First-principles data

* GePtSn (space group P2$_{1}$/c): r²SCAN density 10.27 g/cm³, energy above competing phases 16 meV/atom, cohesive energy 4.66 eV/atom, states at Fermi level 0.38 per eV per atom
* CuMoO$_{8}$TeV (space group P$\bar{1}$): r²SCAN energy above competing phases 36 meV/atom